First-principles data

We ran r2SCAN + T-matrix and Boltzmann transport on As on N's site in BN (F-43m) (charge +2, no free-carrier scattering) (remark: this method missed its lab check on dopants that give free carriers; the defect's scattering is probably a little low; rough, as its electronic state depends on the k-points; the force constants are rough) and found that its 300 K lattice thermal conductivity at a defect density of 1E17 cm-3 is 807 W m⁻¹ K⁻¹, its phononic thermal conductivity at 300 K with 1 × 10¹⁸ defects per cubic centimeter is 757 W m⁻¹ K⁻¹, its lattice thermal conductivity κ<sub>l</sub> (300 K, 1e19 defects/cm³) is 551 W m⁻¹ K⁻¹ and its lattice thermal conductivity at 300 K for a defect concentration of 1 × 10²⁰ cm⁻³ is 227 W m⁻¹ K⁻¹. When Ge replacing In (GeIn) in c-indium oxide (In position of site symmetry S<sub>6</sub>, defect charge +1, defect density 1E20/cm³, electron-phonon scattering not included) is calculated with r2SCAN + T-matrix and Boltzmann transport (remark: this method missed its lab check on dopants that give free carriers), the κ<sub>L</sub> (300 K, defect mass perturbation only) is 13.2 W m⁻¹ K⁻¹. When interstitial F in 4H-SiC (P63mc) (4H polytype, charge -1, no free-carrier scattering, 1e20 defects/cm³, averaged over directions) is calculated with PBEsol (partly with r2SCAN force constants) + T-matrix and Boltzmann transport (remark: the same calculation in r2SCAN missed its lab check on dopants that give free carriers; the defect's scattering is probably a little low; from a small supercell, whose images affect the defect strongly), the phonon thermal conductivity at 300 K with mean free paths limited to 20 nm by boundary scattering is 27.1 W m⁻¹ K⁻¹, the phonon thermal conductivity at 300 K with mean free paths limited to 100 nm by boundary scattering is 66.1 W m⁻¹ K⁻¹ and the phonon thermal conductivity at 300 K with mean free paths limited to 1000 nm by boundary scattering is 148 W m⁻¹ K⁻¹. We ran r2SCAN + T-matrix and Boltzmann transport on Fe replacing Ga (FeGa) in monoclinic gallium oxide (octahedral Ga site, charge +2, 3 unpaired electrons, no free-carrier scattering, averaged over directions) (remark: this method missed its lab check on dopants that give free carriers; the defect's scattering is probably a little low; leaves out scattering by the defect's spin or reorientation; the change in the bonds probably reaches beyond the atoms calculated) and found that its 300 K lattice thermal conductivity at a defect density of 1E17 cm-3 is 18.7 W m⁻¹ K⁻¹, its phononic thermal conductivity at 300 K with 1 × 10¹⁸ defects per cubic centimeter is 18.7 W m⁻¹ K⁻¹, its lattice thermal conductivity κ<sub>l</sub> (300 K, 1e19 defects/cm³) is 18.4 W m⁻¹ K⁻¹, its lattice thermal conductivity at 300 K for a defect concentration of 1 × 10²⁰ cm⁻³ is 16.4 W m⁻¹ K⁻¹ and its lattice thermal conductivity at 300 K for a defect concentration of 1 × 10²¹ cm⁻³ is 9.97 W m⁻¹ K⁻¹. We ran PBEsol (partly with r2SCAN force constants) + T-matrix and Boltzmann transport on Ga replacing Ge (GaGe) in zinc-blende GeSi (ordered cell, defect charge -1, scattering by free carriers not included) (remark: the same calculation in r2SCAN missed its lab check on dopants that give free carriers; the real, disordered material conducts heat much less well) and found that its 300 K lattice thermal conductivity at a defect density of 1E17 cm-3 is 109 W m⁻¹ K⁻¹, its phononic thermal conductivity at 300 K with 1 × 10¹⁸ defects per cubic centimeter is 109 W m⁻¹ K⁻¹, its lattice thermal conductivity κ<sub>l</sub> (300 K, 1e19 defects/cm³) is 108 W m⁻¹ K⁻¹, its lattice thermal conductivity at 300 K for a defect concentration of 1 × 10²⁰ cm⁻³ is 98.9 W m⁻¹ K⁻¹ and its lattice thermal conductivity at 300 K for a defect concentration of 1 × 10²¹ cm⁻³ is 67.0 W m⁻¹ K⁻¹. When F replacing P (FP) in zinc-blende indium phosphide (charge state +2, off-center F, free-carrier scattering neglected, defect concentration 1×10²⁰ cm⁻³) is calculated with r2SCAN + T-matrix and Boltzmann transport (remark: this method missed its lab check on dopants that give free carriers; rough, as a distortion around the defect is nearly unstable), the κ<sub>L</sub> (300 K, defect mass perturbation only) is 62.6 W m⁻¹ K⁻¹. When W replacing Al (WAl) in corundum (alumina) (defect conc. 1E20/cm³, zero charge, 3 unpaired e⁻, directional avg.) is calculated with r2SCAN + T-matrix and Boltzmann transport (remark: this method missed its lab check; leaves out scattering by the defect's spin or reorientation; may not be converged in the phonon mesh), the phonon thermal conductivity at 300 K with mean free paths limited to 20 nm by boundary scattering is 10.7 W m⁻¹ K⁻¹, the phonon thermal conductivity at 300 K with mean free paths limited to 100 nm by boundary scattering is 15.7 W m⁻¹ K⁻¹ and the phonon thermal conductivity at 300 K with mean free paths limited to 1000 nm by boundary scattering is 21.4 W m⁻¹ K⁻¹. When Se on a lattice site (SeC) in diamond (carbon) (q = +2, without phonon-carrier scattering) is calculated with HSE06 (partly with r2SCAN force constants) + T-matrix and Boltzmann transport (remark: the same calculation in r2SCAN missed its lab check on dopants that give free carriers; from a small supercell, whose images affect the defect strongly), the 300 K lattice thermal conductivity at a defect density of 1E17 cm-3 is 2590 W m⁻¹ K⁻¹, the phononic thermal conductivity at 300 K with 1 × 10¹⁸ defects per cubic centimeter is 2390 W m⁻¹ K⁻¹, the lattice thermal conductivity κ<sub>l</sub> (300 K, 1e19 defects/cm³) is 1660 W m⁻¹ K⁻¹ and the lattice thermal conductivity at 300 K for a defect concentration of 1 × 10²⁰ cm⁻³ is 632 W m⁻¹ K⁻¹. We ran HSE06 (partly with r2SCAN force constants) + T-matrix and Boltzmann transport on B replacing Ga (BGa) in zinc-blende gallium phosphide (F-43m) (neutral, defect concentration 1 × 10²⁰ cm⁻³) (remark: the same calculation in r2SCAN missed its lab check) and found that its κ<sub>L</sub> (300 K, defect mass perturbation only) is 75.3 W m⁻¹ K⁻¹ and its κ<sub>lat</sub> at 300 K with the defect modeled as a pure force-constant perturbation is 79.9 W m⁻¹ K⁻¹. We ran PBEsol (partly with r2SCAN force constants) + T-matrix and Boltzmann transport on Ge replacing In (GeIn) in indium gallium zinc oxide (ZnInGaO<sub>4</sub>) (R3m) (ordered host, defect charge +1, carrier scattering of phonons omitted, direction-averaged) (remark: the same calculation in r2SCAN missed its lab check on dopants that give free carriers; the defect's scattering is probably a little low; the real, disordered material conducts heat much less well) and found that its 300 K lattice thermal conductivity at a defect density of 1E17 cm-3 is 23.2 W m⁻¹ K⁻¹, its phononic thermal conductivity at 300 K with 1 × 10¹⁸ defects per cubic centimeter is 23.2 W m⁻¹ K⁻¹, its lattice thermal conductivity κ<sub>l</sub> (300 K, 1e19 defects/cm³) is 23.0 W m⁻¹ K⁻¹, its lattice thermal conductivity at 300 K for a defect concentration of 1 × 10²⁰ cm⁻³ is 21.5 W m⁻¹ K⁻¹ and its lattice thermal conductivity at 300 K for a defect concentration of 1 × 10²¹ cm⁻³ is 15.7 W m⁻¹ K⁻¹. When H replacing Sb (HSb) in B3 aluminum antimonide (-2 charge state, H relaxes to an interstitial-like position next to the vacated site, phonon scattering by free carriers not included) is calculated with r2SCAN + T-matrix and Boltzmann transport (remark: this method missed its lab check on dopants that give free carriers; the defect's scattering is probably a little low; rough, as an atom is too loosely held to be harmonic), the 300 K lattice thermal conductivity at a defect density of 1E17 cm-3 is 61.3 W m⁻¹ K⁻¹, the phononic thermal conductivity at 300 K with 1 × 10¹⁸ defects per cubic centimeter is 52.7 W m⁻¹ K⁻¹, the lattice thermal conductivity κ<sub>l</sub> (300 K, 1e19 defects/cm³) is 29.1 W m⁻¹ K⁻¹ and the lattice thermal conductivity at 300 K for a defect concentration of 1 × 10²⁰ cm⁻³ is 8.30 W m⁻¹ K⁻¹. We ran PBEsol (partly with r2SCAN force constants) + T-matrix and Boltzmann transport on Mg replacing Ga (MgGa) in wurtzite gallium nitride (charge state -1, free-carrier scattering neglected, directionally averaged) (remark: the same calculation in r2SCAN missed its lab check on dopants that give free carriers; the defect's scattering is probably a little low) and found that its 300 K lattice thermal conductivity at a defect density of 1E17 cm-3 is 224 W m⁻¹ K⁻¹, its phononic thermal conductivity at 300 K with 1 × 10¹⁸ defects per cubic centimeter is 223 W m⁻¹ K⁻¹, its lattice thermal conductivity κ<sub>l</sub> (300 K, 1e19 defects/cm³) is 211 W m⁻¹ K⁻¹, its lattice thermal conductivity at 300 K for a defect concentration of 1 × 10²⁰ cm⁻³ is 156 W m⁻¹ K⁻¹ and its lattice thermal conductivity at 300 K for a defect concentration of 1 × 10²¹ cm⁻³ is 71.3 W m⁻¹ K⁻¹. We ran PBEsol (partly with r2SCAN force constants) + T-matrix and Boltzmann transport on interstitial O in cubic BAs (F-43m) (neutral, 1e20 defects/cm³) (remark: the same calculation in r2SCAN missed its lab check; from a small supercell, whose images affect the defect strongly; rough, as an atom is too loosely held to be harmonic) and found that its phonon thermal conductivity at 300 K including only the defect's force-constant perturbation and not its mass is 210 W m⁻¹ K⁻¹. When Fe replacing In (FeIn) in ZB indium arsenide (neutral charge state, spin moment 5 μ<sub>B</sub>, defect density 1×10²⁰ cm⁻³) is calculated with PBEsol (partly with r2SCAN force constants) + T-matrix and Boltzmann transport (remark: the same calculation in r2SCAN missed its lab check; leaves out scattering by the defect's spin or reorientation; the host's gap nearly or wholly closes in this functional), the phonon thermal conductivity at 300 K with mean free paths limited to 20 nm by boundary scattering is 2.71 W m⁻¹ K⁻¹, the phonon thermal conductivity at 300 K with mean free paths limited to 100 nm by boundary scattering is 5.40 W m⁻¹ K⁻¹ and the phonon thermal conductivity at 300 K with mean free paths limited to 1000 nm by boundary scattering is 10.2 W m⁻¹ K⁻¹. We ran HSE06 (partly with r2SCAN force constants) + T-matrix and Boltzmann transport on Y replacing Al (YAl) in w-aluminum nitride (neutral defects, 1 × 10²⁰ cm⁻³, directionally averaged) (remark: the same calculation in r2SCAN missed its lab check) and found that its κ<sub>L</sub> (300 K, defect mass perturbation only) is 164 W m⁻¹ K⁻¹ and its κ<sub>lat</sub> at 300 K with the defect modeled as a pure force-constant perturbation is 179 W m⁻¹ K⁻¹. When O on a lattice site (OGe) in diamond-cubic germanium (Fd-3m) (1×10²⁰ cm⁻³ neutral defects, O displaced from the lattice site after relaxation) is calculated with HSE06 (partly with r2SCAN force constants) + T-matrix and Boltzmann transport (remark: the same calculation in r2SCAN missed its lab check; from a small supercell, whose images affect the defect strongly; rough, as an atom is too loosely held to be harmonic; rough, as it relaxed to another structure than r2SCAN's; that move may be an artifact of one k-point; rough, as its distortion may be an artifact of one k-point), the phonon thermal conductivity at 300 K with mean free paths limited to 20 nm by boundary scattering is 6.17 W m⁻¹ K⁻¹, the phonon thermal conductivity at 300 K with mean free paths limited to 100 nm by boundary scattering is 10.4 W m⁻¹ K⁻¹ and the phonon thermal conductivity at 300 K with mean free paths limited to 1000 nm by boundary scattering is 13.7 W m⁻¹ K⁻¹. We ran HSE06 (partly with r2SCAN force constants) + T-matrix and Boltzmann transport on Sb on a lattice site (SbSi) in diamond cubic silicon (+1 charge state, 1 × 10²⁰ defects per cm³, excluding phonon scattering by free carriers) (remark: the same calculation in r2SCAN missed its lab check on dopants that give free carriers) and found that its phonon thermal conductivity at 300 K with mean free paths limited to 20 nm by boundary scattering is 13.9 W m⁻¹ K⁻¹, its phonon thermal conductivity at 300 K with mean free paths limited to 100 nm by boundary scattering is 27.2 W m⁻¹ K⁻¹ and its phonon thermal conductivity at 300 K with mean free paths limited to 1000 nm by boundary scattering is 41.6 W m⁻¹ K⁻¹. When H at an interstitial site (H<sub>i</sub>) in β-silicon nitride (charge state +1, free-carrier scattering neglected, directionally averaged) is calculated with r2SCAN + T-matrix and Boltzmann transport (remark: this method missed its lab check on dopants that give free carriers; the defect's scattering is probably a little low; this method makes the pure crystal's conductivity far too high), the 300 K lattice thermal conductivity at a defect density of 1E17 cm-3 is 205 W m⁻¹ K⁻¹, the phononic thermal conductivity at 300 K with 1 × 10¹⁸ defects per cubic centimeter is 205 W m⁻¹ K⁻¹, the lattice thermal conductivity κ<sub>l</sub> (300 K, 1e19 defects/cm³) is 201 W m⁻¹ K⁻¹, the lattice thermal conductivity at 300 K for a defect concentration of 1 × 10²⁰ cm⁻³ is 177 W m⁻¹ K⁻¹ and the lattice thermal conductivity at 300 K for a defect concentration of 1 × 10²¹ cm⁻³ is 109 W m⁻¹ K⁻¹. We ran r2SCAN + T-matrix and Boltzmann transport on Sn replacing Mg (SnMg) in rock-salt magnesium oxide (+2 charge state, 1 × 10²⁰ defects per cm³, excluding phonon scattering by free carriers) (remark: this method missed its lab check on dopants that give free carriers; the defect's scattering is probably a little low) and found that its κ<sub>lat</sub> at 300 K with the defect modeled as a pure force-constant perturbation is 47.8 W m⁻¹ K⁻¹. We ran HSE06 (partly with r2SCAN force constants) + T-matrix and Boltzmann transport on Se replacing As (SeAs) in ZB gallium arsenide (+1 charge state, 1 × 10²⁰ defects per cm³, excluding phonon scattering by free carriers) (remark: the same calculation in r2SCAN missed its lab check on dopants that give free carriers) and found that its κ<sub>L</sub> (300 K, defect mass perturbation only) is 46.1 W m⁻¹ K⁻¹. We ran r2SCAN + T-matrix and Boltzmann transport on interstitial F in wurtzite ZnO (P63mc) (charge -1, no free-carrier scattering, 1e20 defects/cm³, averaged over directions) (remark: this method missed its lab check on dopants that give free carriers; the defect's scattering is probably a little low) and found that its phonon thermal conductivity at 300 K including only the defect's force-constant perturbation and not its mass is 37.5 W m⁻¹ K⁻¹.